DFT results

Formula  Symmetry  Theory  Remark  Energy of mixing from GaAlNAs and GaBNAs in the P3m1 structure [meV/atom]
Ga4Al3BN4As4  P3m1, #156  r2SCAN+rVV10  doubtful: it includes the strain energy of another functional's geometry  37.82